DFT results

| Compound | Functional | Remark | Result |
|---|---|---|---|
| BaO(100) covered by Gd$_3$BiO$_3$(100) | r2SCAN+rVV10 with HSE06 band edges | 4f levels left out | valence-band edge of Gd$_3$BiO$_3$ above that of BaO 3.92 eV; conduction-band edge of Gd$_3$BiO$_3$ above that of BaO 1.31 eV |
| MgO(100) covered by ZnGa$_2$O$_4$(100) | r2SCAN+rVV10 with HSE06 band edges | - | valence-band edge of ZnGa$_2$O$_4$ above that of MgO -1.95 eV; conduction-band edge of ZnGa$_2$O$_4$ above that of MgO -4.23 eV |
| CuAlSe$_2$(110) covered by ZnSe(110) | r2SCAN+rVV10 with HSE06 band edges | - | valence-band edge of ZnSe above that of CuAlSe$_2$ -0.479 eV; conduction-band edge of ZnSe above that of CuAlSe$_2$ -0.447 eV |
| CdF$_2$(111) covered by Cu$_2$MgSiSe$_4$(010) | r2SCAN+rVV10 with HSE06 band edges | - | valence-band edge of Cu$_2$MgSiSe$_4$ above that of CdF$_2$ 4.08 eV; conduction-band edge of Cu$_2$MgSiSe$_4$ above that of CdF$_2$ 0.976 eV |
| CuAlTe$_2$(001) covered by InGaSb$_2$(100) [zincblende (110)] | r2SCAN+rVV10 with HSE06 band edges | - | valence-band edge of InGaSb$_2$ above that of CuAlTe$_2$ 0.687 eV; conduction-band edge of InGaSb$_2$ above that of CuAlTe$_2$ -1.31 eV |
| ZnF$_2$(110) covered by AgAlS$_2$(110) | r2SCAN+rVV10 with HSE06 band edges | - | valence-band edge of AgAlS$_2$ above that of ZnF$_2$ 3.94 eV; conduction-band edge of AgAlS$_2$ above that of ZnF$_2$ 0.978 eV |
| cubic GaN(110) covered by Ca$_4$Bi$_2$O(001) | r2SCAN+rVV10 with HSE06 band edges | - | valence-band edge of Ca$_4$Bi$_2$O above that of GaN 2.69 eV; conduction-band edge of Ca$_4$Bi$_2$O above that of GaN 0.607 eV |
| Ag$_2$ZnSnS$_4$(001) covered by ZrGeTe$_4$(010) | r2SCAN+rVV10 with HSE06 band edges | - | valence-band edge of ZrGeTe$_4$ above that of Ag$_2$ZnSnS$_4$ 0.571 eV; conduction-band edge of ZrGeTe$_4$ above that of Ag$_2$ZnSnS$_4$ -0.116 eV |
| cubic ZrO$_2$(111) covered by tetragonal HfO$_2$(101) | r2SCAN+rVV10 with HSE06 band edges | - | valence-band edge of HfO$_2$ above that of ZrO$_2$ -0.322 eV; conduction-band edge of HfO$_2$ above that of ZrO$_2$ 0.987 eV |
| hexagonal MoTe$_2$(0001) covered by GeSe(100) | r2SCAN+rVV10 with HSE06 band edges | - | valence-band edge of GeSe above that of MoTe$_2$ 0.256 eV; conduction-band edge of GeSe above that of MoTe$_2$ 0.379 eV |
| Pnnm OsAs2(001) on R3m MoS2(0001) | r2SCAN+rVV10 with HSE06 band edges | - | valence-band edge of OsAs$_2$ above that of MoS$_2$ -0.0491 eV; conduction-band edge of OsAs$_2$ above that of MoS$_2$ -0.206 eV |
| Aea2 Si2CN4(100) on F-43m BAs(110) | r2SCAN+rVV10 with HSE06 band edges | - | valence-band edge of Si$_2$CN$_4$ above that of BAs -2.43 eV; conduction-band edge of Si$_2$CN$_4$ above that of BAs 1.59 eV |
| Li$_3$P(10$\bar{1}$1) covered by SrHCl(001) | r2SCAN+rVV10 with HSE06 band edges | - | valence-band edge of SrHCl above that of Li$_3$P -2.96 eV; conduction-band edge of SrHCl above that of Li$_3$P 0.801 eV |
| Cc Ga2Se3(010) on Fm-3m HgF2(110) | r2SCAN+rVV10 with HSE06 band edges | - | valence-band edge of Ga$_2$Se$_3$ above that of HgF$_2$ 2.20 eV; conduction-band edge of Ga$_2$Se$_3$ above that of HgF$_2$ 1.77 eV |
| R-3m RbHoSe2(0001) on R-3c Al2O3(0001), fit 2 | r2SCAN+rVV10 with HSE06 band edges | 4f levels left out | valence-band edge of RbHoSe$_2$ above that of Al$_2$O$_3$ 4.61 eV; conduction-band edge of RbHoSe$_2$ above that of Al$_2$O$_3$ -1.02 eV |
| hexagonal BN(0001) covered by hexagonal CdS(11$\bar{2}$0) | r2SCAN+rVV10 with HSE06 band edges | - | valence-band edge of CdS above that of BN 0.258 eV; conduction-band edge of CdS above that of BN -3.07 eV |